Calculated properties

Task: estimate the PBEsol result for a neutral interstitial O atom in Mg (Fm3̄m) (27-atom host supercell, chemical potentials taken from the elemental phases).
Answer: formation enthalpy -4.10 eV

Q: What does LDA give for ordered Bi₂S₁.₅Te₁.₅ (C2/m) (remark: doubtful: it includes the strain energy of another functional's geometry)?
A: The E_f is -0.33 eV per atom.

Q: What does PBE give for hexagonal close-packed Ir?
A: The density of states within about 0.2 eV of the Fermi energy is 1.230 states/eV per atom.

Q: What does PBEsol give for a C dopant on an O site in Hf₆O (P3̄1c) (1/6 substitution)?
A: The energy of substitution is 3.91 eV.